Simulation summary

1. zinc-blende ZnS (F-43m, no. 216), B(i) migration, path: the lowest for long-range travel, charge +3: DFT-r2SCAN (remark: a rival form or path lies close; not checked against measurements) migration barrier at a hydrostatic volume change of +1.5% 1.229 eV, migration barrier at +2% biaxial strain in the (001) plane in the most favourable orientation 1.223 eV, migration barrier at -1% strain under uniaxial stress along [110] in the most favourable orientation 1.134 eV, migration barrier at +1% strain under uniaxial stress along [110] in the most favourable orientation 1.162 eV